Simulation summary

| Formula | Symmetry | Method | Remark | Energy of mixing from CaC2N2S2 and CdC2N2S2 in the C2/c structure [meV/atom] |
|---|---|---|---|---|
| CaCdC4N4S4 | C2 | PET-MAD-S 1.6 (machine-learned potential) | doubtful: the cell and its end members may not have kept one structure | 8.010 |